crystal, system, method, remark, log10 of the zero-point-corrected forward rate per second (at 125 °C), log10 of the zero-point-corrected forward rate per second (at 400 °C)
regular Si-O bond near the interface of SiO2 on Si(001), "0.7 Å into the amorphous SiO2 from interface 1, total charge 0, reaction: among the atoms of Si-O + H2O, a step that breaks O-H and forms Si-O and O-H", r2SCAN+rVV10 + transition-state theory with a kT/h prefactor, one path at one site in one model; a more direct path may be much lower; the reactants have a lower arrangement; not checked against measurements, 0.4, 5.7